First-principles data

3C-SiC (F-43m), Cl on C's site, net spin 1 μB at charge +2 and 0 μB at charge +1 | HISS (remark: this method missed its lab check) | transition level above valence band (+2/+1): 2.26 eV | transition level below conduction band (+2/+1): 0.49 eV